Computed values

With r2SCAN meta-GGA, we obtain for Fe12Tm2P7 in P-6, no. 174 a ρ_calc of 7.84 g/cm^3.
Calculations on HgNa2Se2 in I4/mmm, no. 139 with r²SCAN+rVV10 yield a cell volume per atom of 28.7 Å^3/atom.
Calculations on WTa3B4 in Pm, no. 6 with r2SCAN meta-GGA yield a stiffness matrix element C11 of 591 GPa, a stiffness matrix element C12 of 173 GPa, a stiffness matrix element C13 of 173 GPa, a stiffness matrix element C22 of 579 GPa, a stiffness matrix element C23 of 199 GPa and a stiffness matrix element C33 of 576 GPa.
With r2SCAN meta-GGA, we obtain for Zn2PtMgSr in Imm2, no. 44 a ρλ product along the least favorable axis of 20.5 ×10⁻¹⁶ Ω m².
Calculations on WAlSi in Fdd2 with r2SCAN meta-GGA yield an EFG tensor eigenvalue Vzz for W of -16.3 ×10²¹ V/m², a W quadrupolar asymmetry parameter ηQ of 0.15, an EFG tensor eigenvalue Vzz for Al of -2.30 ×10²¹ V/m², an Al quadrupolar asymmetry parameter ηQ of 0.02, an Al quadrupolar coupling magnitude of 8.14 MHz and a max. NQR freq. (Al) of 2.44 MHz.
Calculations on Sn7Pd2Ba3 in Cmmm, no. 65 with r2SCAN meta-GGA yield a reflectance at 450 nm of 49 %, a reflectance at 550 nm of 52 %, a reflectance at 633 nm of 57 % and a reflectance at 650 nm of 57 %.
Calculations on IrCr2BiO8 in Cmmm, no. 65 with r²SCAN+U yield a cell volume per atom of 11.0 Å^3/atom.
Calculations on Fe7Mn6 in R-3m, no. 166 with r2SCAN meta-GGA yield an average QTAIM atomic volume of Mn of 13.0 Å3 and an average QTAIM atomic volume of Fe of 12.8 Å3.
Calculations on AlHgAgF6 in P-31c, no. 163 with r2SCAN meta-GGA yield an energy above the convex hull of 50 meV per atom, a cohesive energy of 3.83 eV/atom, a ρ_calc of 5.93 g/cm^3 and a ΔHf (incl. SOC) of -2.470 eV/atom.
Calculations on InZnSc2 in Fm-3m, no. 225 with r2SCAN meta-GGA (remark: metallic, and in good metals electrons carry most of the heat) yield an electronic thermal conductivity from the Wiedemann–Franz law at room temperature of 26 W/m-K, a bulk/shear modulus ratio of 2.04, a longitudinal speed of sound of 4.83 km s⁻¹, a S-wave velocity VS of 2.63 km s⁻¹, a mean sound speed of 2.93 km s⁻¹, a Debye temperature TD of 319 K and a κL,min of 0.75 W/m-K.
Calculations on Ag2Cs2Br5 in P4/mmm, no. 123 with r²SCAN+rVV10 yield a density of states at the Fermi level of 0.22 per eV per atom.
Calculations on W2Cs3OCl10 in I4/mmm, no. 139 with r²SCAN+U+rVV10 yield a W spin moment magnitude (with SOC) of 0.61 Bohr magnetons and an O spin moment magnitude (with SOC) of 0.17 Bohr magnetons.
Calculations on ReNa2O3 in P6_3/mcm, no. 193 with r2SCAN meta-GGA yield a formation enthalpy of -1.85 eV/atom.
With r²SCAN+U, we obtain for Mg14CuCaO16 in Pmmm, no. 47 a magnetic moment of 0.00 Bohr magnetons per atom.
With r2SCAN meta-GGA, we obtain for Ti6RuRh5 in Immm an EFG tensor eigenvalue Vzz for Ru of -2.47 ×10²¹ V/m², a Ru quadrupolar asymmetry parameter ηQ of 0.22, a Ru quadrupolar coupling magnitude of 27.5 MHz and a max. NQR freq. (Ru) of 8.16 MHz.
With r2SCAN meta-GGA, we obtain for Ho3NSe3 in C2/c, no. 15 a cell volume per atom of 23.9 Å^3/atom.
With r2SCAN meta-GGA, we obtain for Co2Ni in C2/m a Ni–Ni nearest-neighbor distance of 2.44 Å and a Co–Co nearest-neighbor distance of 2.46 Å.
With HSE06 hybrid DFT, we obtain for VYCsCl6 in P312, no. 149 a calculated band gap of 4.15 eV.
Calculations on FeMnZr in Imma, no. 74 with r2SCAN meta-GGA yield a CIE 1976 lightness of 81, a CIE 1976 a* coordinate of -1, a CIELAB b* (+ yellow, − blue) of 3 and a C* of 3.
Calculations on AlZn3Pt4Y2 in P-4m2, no. 115 with r2SCAN meta-GGA yield an average Y Bader charge of 1.87 e, an average Pt Bader charge of -1.58 e, an average Zn Bader charge of 0.24 e and an average Al Bader charge of 1.87 e.
With r2SCAN meta-GGA, we obtain for VCaNaO4 in Cmcm, no. 63 a rigidity modulus of 37.6 GPa, a tensile modulus of 97.5 GPa, a Poisson's ratio (μ) of 0.30, a ρ_calc of 3.05 g/cm^3, a bulk modulus B of 79.5 GPa and a universal anisotropy of 0.72.
Calculations on the 193Ir Mössbauer parameters of Ir2FeSr2 in Immm, no. 71 with r2SCAN meta-GGA yield an isomer shift at Ir nuclei with respect to a metallic Ir absorber of 1.96 mm/s.
With r2SCAN meta-GGA, we obtain for Ti6MoPd in I4/mmm a ρλ product along the least favorable axis of 21.4 ×10⁻¹⁶ Ω m².
With r2SCAN meta-GGA, we obtain for GaPt2Si2 in P6_3/mmc, no. 194 a rigidity modulus of 51.9 GPa, a tensile modulus of 141 GPa, a Poisson's ratio (μ) of 0.36, a ρ_calc of 10.5 g/cm^3, a bulk modulus B of 165 GPa and a universal anisotropy of 2.1.